First-principles data

When Cd₂MgS₃ [P3m1] is calculated with AM05, the calculated band gap is 1.54 eV. When AlPGeS [P3m1] is calculated with r2SCAN+rVV10, the effective mass of electrons is 0.49 m_0. We ran DFT (r2SCAN) on RhGeO4 [Cmmm] (+2% uniaxial strain along [010]) and found that its volume per atom is 10.1 Å3/atom. When GeTiN₂O [I4mm] is calculated with SevenNet-0 (machine-learned potential), the bulk modulus B_0 is 156 GPa. We ran DFT (PBEsol) on RbHS [Cmcm] (remark: without LO-TO splitting) and found that its ω_max(Γ) is 2535 cm^-1. We ran rVV10 on VSnS₃Se [P3m1] (remark: without LO-TO splitting) and found that its ω_max(Γ) is 326 cm^-1. When AuSbAs [P3m1] is calculated with PET-OMAD-S (machine-learned potential), the bulk modulus B_0 is 89 GPa. When Sr₂LiNS [P4/mmm] is calculated with HSE06+BSE, the median photon energy hν for optical transitions is 4.568 eV. We ran DFT (r2SCAN) on Mo₈W₂NbTa [P1̄] (ε_biax = +1.2% in the (100) plane) (remark: doubtful) and found that its E_strain is 5.985 meV atom⁻¹. We ran DFT (r2SCAN) on Ba2HfSe4 [I4/mmm] and found that its volume per atom is 31.3 Å3/atom. When Ga₂In₂S₃Se [Cm] is calculated with EV93, the hole conductivity effective mass (directional harmonic mean) is 0.452 m_0. We ran hybrid DFT (HSE06) on Sc2O2S [P-3m1] (on the lattice of Sc2O2Se) and found that its calculated band gap is 2.92 eV. We ran DFT (LDA) on Ca2IrGaN [P4/mmm] and found that its volume per atom is 17.9 Å3/atom. When Be₃HgS₃Se [R3m] (uniaxially strained by +2% along [112̄0]) is calculated with DFT (PBEsol), the static dielectric constant κ is 10.6. We ran DFT (r2SCAN) on rutile SnO2 [P42/mnm] (-1.2% uniaxial strain along [100]) and found that its minimum optical phonon frequency ω_min at the Γ point (imaginary modes negative) is 118.3 cm^-1, its average lattice thermal conductivity at 300 K is 44.14 W/m-K, its κ_L perpendicular to c at 300 K is 37.70 W/m-K, its c-axis κ_lat at 300 K is 57.03 W/m-K and its average κ_L at 300 K (isotopically pure) is 46.62 W/m-K. In experiments on unstrained SnO2 (P42/mnm), the thermal conductivity is 0.29 W/(cm K), or 29 W/(m K). In experiments on unstrained SnO2 (rutile, P42/mnm), the thermal conductivity is 55 W/(m K) (in the basal plane). In experiments on unstrained SnO2 (tetragonal, P42/mnm), the thermal conductivity is 51.4 W/(m K) (single crystal, along c, 298 K, laser flash). When LuBa₂PO₆ [Fm3̄m] is calculated with DFT (r2SCAN), the formation energy per atom is -3.02 eV atom⁻¹. When SnPbGe2 [Pmc21] is calculated with r2SCAN+rVV10, the D(E) averaged from about 0.2 eV below to about 0.2 eV above E_F is 0.066 states/eV per atom. When Zn₃Mg₂Te₅ [I4̄m2] is calculated with DFT (PBEsol), the minimum optical phonon frequency ω_min at the Γ point (imaginary modes negative) is 31.47 cm^-1. We ran DFT (LDA) on Sc₂RbCl₇ [Cmmm] (ε_biax = +3% in the (001) plane) and found that its E_strain is 14.87 meV atom⁻¹ and its average in-plane normal stress (+ tensile, − compressive) is 3.031 GPa. We ran DFT (PBEsol) on TiS [P63/mmc] (-2.4% biaxial strain in the (10-10) plane) and found that its minimum optical phonon frequency ω_min at the Γ point (imaginary modes negative) is 264.5 cm^-1. When CdAg₂GeCl₆ [R3] is calculated with DFT (r2SCAN), the static dielectric constant κ is 24.1. When Al₃CuRu₂ [P3m1] (at the lattice parameters of Ag₂CuAl₃) is calculated with DFT (PBEsol) (remark: doubtful), the ρλ along the c-axis is 61.02 10⁻¹⁶ Ω m². We ran DFT (PBEsol) on MgSiO3 post-perovskite [Cmcm] (-2% uniaxial strain along [010]) and found that its E_strain is 4.215 meV atom⁻¹ and its uniaxial stress (+ tensile, − compressive) is -7.827 GPa. When Cr₄MnCdSe₈ [F4̄3m] (at the lattice parameters of MgMnCr₄Se₈) is calculated with hybrid DFT (HSE06), the calculated band gap is 1.20 eV.